DFT results

| Crystal | Symmetry | Case | Theory | Result |
|---|---|---|---|---|
| Ti2RuAl | P4/mmm | - | SCAN | density of states within about 0.2 eV of the Fermi energy 0.853 states/eV per atom; average electron speed at the Fermi level 2.443 10⁵ m/s |
| simple cubic Ge | Pm-3m | (001) surface, 16.3 Å film | RPBE | density of states within about 0.2 eV of the Fermi energy 0.468 states/eV per atom |